Ni [Fm-3m], free-standing 0.46 nm diameter [110] nanowire, 4 atoms per repeat | r²SCAN on rescaled PBEsol geometries | DOS at EF: 0.385 states/(eV atom)